Simulation summary

With PW6B95-D3(BJ)//ωB97X-D3(BJ), we obtain for the gas-phase oxidative addition TaHCp2 + H2 → TaH3Cp2 (remark: the same calculation in ωB97M-V missed its lab check on transition metals' reaction enthalpies; strong spin-orbit coupling is left out) a ΔH<sub>r</sub>(T = 298 K) of -121.7 kJ mol⁻¹.

Calculations on the gas-phase reaction Pt(CH2CHCH2)2 → Pt(CH2CHCH2) + CH2CHCH2 with RPBE//PBE0-D3(BJ) (remark: not checked against measurements) yield a ΔH<sub>r</sub>(T = 298 K) of 322.9 kJ mol⁻¹.

With PBE0-D3(BJ), we obtain for the gas-phase reaction Co(EtCp)2 + NH3 → Co(EtCp)(NH2) + EtCpH (remark: not checked against measurements; a ground state's spin is unsure) a 298 K reaction enthalpy of 121.1 kJ mol⁻¹ and a reaction entropy ΔS<sub>r</sub> (298 K, 1 bar) of 74 J/(mol K).

With ωB97M(2)//PBE0-D3(BJ), we obtain for the gas-phase reaction Zr(NHiPr)(NMe2)3 → Zr(NH2)(NMe2)3 + propene (remark: not checked against measurements) a 298 K reaction enthalpy of 72.7 kJ mol⁻¹.

With CCSD(T)//ωB97X-D3(BJ), we obtain for the gas-phase oxygen transfer CoCp(CO) + N2O → CoOCp(CO) + N2 (remark: the same calculation in ωB97M-V missed its lab check on transition metals' reaction enthalpies; a large T1 diagnostic; a species has a lower, rearranged form) a ΔH<sub>r</sub>(T = 298 K) of -180.0 kJ mol⁻¹.

With CCSD(T)//PBE0-D3(BJ), we obtain for the gas-phase reaction WHF4 → WF3 + HF (remark: not checked against measurements) a 298 K reaction enthalpy of 184.3 kJ mol⁻¹.

Calculations on the gas-phase reaction Hf(MeCp)2(CH3)2 + B(OH)(OSiH3)2 → Hf(OB(OSiH3)2)(MeCp)(CH3)2 + MeCpH (second reactant: a molecular model of boron's hydroxyl; surface modeled: silica; MeCpH: 1-methylcyclopentadiene) with PW6B95-D3(BJ)//ωB97X-D3(BJ) (remark: not checked against measurements) yield a ΔH<sub>r</sub>(T = 298 K) of 7.4 kJ mol⁻¹.

With ωB97M-V//PBE0-D3(BJ), we obtain for the gas-phase reaction BH2(OEt) → BH3 + MeCHO (remark: not checked against measurements) a 298 K reaction enthalpy of 217.4 kJ mol⁻¹, a Δ<sub>r</sub>G (298 K, 1 bar) of 173 kJ mol⁻¹, a Δ<sub>r</sub>G (500 K, 1 bar) of 143 kJ mol⁻¹ and a Δ<sub>r</sub>G (700 K, 1 bar) of 112 kJ mol⁻¹.

Calculations on the gas-phase reaction CH3CHCHCCH → CH2CHCHCCH + H with rev-vdW-DF2//PBE0-D3(BJ) yield a ΔH<sub>r</sub>(T = 298 K) of 335.7 kJ mol⁻¹.

Calculations on the silylation channel of the gas-phase MoO<sub>2</sub>F<sub>2</sub> + SiH<sub>2</sub>Cl<sub>2</sub> reaction leading to MoO<sub>2</sub>(SiHCl<sub>2</sub>)F + HF with PW6B95-D3(BJ)//ωB97X-D3(BJ) (remark: not checked against measurements; a species has a lower, rearranged form) yield a ΔH<sub>r</sub>(T = 298 K) of 110.8 kJ mol⁻¹.

With r2SCAN-D4//PBE0-D3(BJ), we obtain for the gas-phase reaction InF3 + NH3 → InF2(NH2) + HF (remark: not checked against measurements) a 298 K reaction enthalpy of 30.1 kJ mol⁻¹.

With ωB97M(2)//PBE0-D3(BJ), we obtain for the gas-phase reaction WO2(OtBu)2 → WO2(OH)(OtBu) + Me2C=CH2 (remark: not checked against measurements) a 298 K reaction enthalpy of 85.7 kJ mol⁻¹.

Calculations on the gas-phase oxidative addition Rh(C2H4)(acac) + HCl → RhH(C2H4)(acac)Cl (acac: acetylacetonate) with r2SCAN-D4//ωB97X-D3(BJ) (remark: the same calculation in ωB97M-V missed its lab check on transition metals' reaction enthalpies; a species has a lower, rearranged form) yield a ΔH<sub>r</sub>(T = 298 K) of -146.2 kJ mol⁻¹.

Calculations on the gas-phase reaction Rh(hfac)(CO)2 + H2 → RhH(CO)2 + Hhfac (hfac: hexafluoroacetylacetonato) with ωB97M(2)//PBE0-D3(BJ) (remark: not checked against measurements) yield a 298 K reaction enthalpy of 176.1 kJ mol⁻¹.

Calculations on the gas-phase reaction Ag(NEtMe) → Ag(NHMe) + C2H4 with PBE0-D3(BJ) (remark: not checked against measurements) yield a 298 K reaction enthalpy of 98.1 kJ mol⁻¹ and a reaction entropy ΔS<sub>r</sub> (298 K, 1 bar) of 162 J/(mol K).

Calculations on the gas-phase oxygen transfer Ir(acac)(CO) + N2O → IrO(acac)(CO) + N2 (acac: acetylacetonate) with ωB97M-V//ωB97X-D3(BJ) (remark: this method missed its lab check on transition metals' reaction enthalpies; strong spin-orbit coupling is left out) yield a ΔH<sub>r</sub>(T = 298 K) of -235.7 kJ mol⁻¹, a Gibbs free energy of reaction at 100 °C and 1 bar of -238.3 kJ mol⁻¹, a Gibbs free energy of reaction at 200 °C and 1 bar of -239.0 kJ mol⁻¹, a Gibbs free energy of reaction at 300 °C and 1 bar of -239.9 kJ mol⁻¹ and a Gibbs free energy of reaction at 400 °C and 1 bar of -240.8 kJ mol⁻¹.

Calculations on the gas-phase reaction IrF6 + NH3 → IrF5(NH2) + HF with r2SCAN-D4//PBE0-D3(BJ) (remark: not checked against measurements; a ground state's spin is unsure) yield a 298 K reaction enthalpy of -49.7 kJ mol⁻¹.

Calculations on the gas-phase reaction OCHCHCO → OCCHCO + H with rev-vdW-DF2//PBE0-D3(BJ) (remark: not checked against measurements) yield a ΔH<sub>r</sub>(T = 298 K) of 355.2 kJ mol⁻¹.

With ωB97M-V//ωB97X-D3(BJ), we obtain for the gas-phase reaction MoF6 + Si(NH2)(OSiH3)3 → Mo(NH2)F5 + SiF(OSiH3)3 (second reactant: a molecular model of an amino group on oxide; surface modeled: silicon oxynitride) (remark: not checked against measurements) a ΔH<sub>r</sub>(T = 298 K) of -54.6 kJ mol⁻¹, a Gibbs free energy of reaction at 100 °C and 1 bar of -56.2 kJ mol⁻¹, a Gibbs free energy of reaction at 200 °C and 1 bar of -56.6 kJ mol⁻¹, a Gibbs free energy of reaction at 300 °C and 1 bar of -56.9 kJ mol⁻¹ and a Gibbs free energy of reaction at 400 °C and 1 bar of -57.1 kJ mol⁻¹.

Calculations on the gas-phase reaction RuCl2(CO)3 → RuCl2(CO)2 + CO with PBE0-D3(BJ) (remark: not checked against measurements) yield a ΔH<sub>r</sub>(T = 298 K) of 140.1 kJ mol⁻¹ and a reaction entropy ΔS at T = 298 K and p = 1 bar of 152 J/(mol K).

Calculations on the gas-phase reaction ZrCl3(NHMe) → ZrHCl3 + HN=CH2 with PBE0-D3(BJ) (remark: not checked against measurements) yield a 298 K reaction enthalpy of 251.6 kJ mol⁻¹ and a reaction entropy ΔS<sub>r</sub> (298 K, 1 bar) of 150 J/(mol K).

Calculations on the gas-phase reaction of Ir(CH<sub>2</sub>CHCH<sub>2</sub>)(CO)<sub>2</sub> with Si<sub>2</sub>H<sub>6</sub> giving the oxidative-addition product Ir(CH<sub>2</sub>CHCH<sub>2</sub>)(SiH<sub>3</sub>)<sub>2</sub>(CO)<sub>2</sub> with PBE0-D3(BJ)//ωB97X-D3(BJ) (remark: the same calculation in ωB97M-V missed its lab check on transition metals' reaction enthalpies) yield a ΔH<sub>r</sub>(T = 298 K) of -113.9 kJ mol⁻¹.

Calculations on the gas-phase reaction AsH2(OtBu) → AsH2(OH) + Me2C=CH2 with r2SCAN-D4//PBE0-D3(BJ) (remark: not checked against measurements) yield a 298 K reaction enthalpy of 65.1 kJ mol⁻¹.

Calculations on the gas-phase reaction Ta(NMe2)5 + H2O → Ta(NMe2)4(OH) + HNMe2 with PBE0-D3(BJ) (remark: not checked against measurements) yield a 298 K reaction enthalpy of -46.8 kJ mol⁻¹ and a reaction entropy ΔS<sub>r</sub> (298 K, 1 bar) of 42 J/(mol K).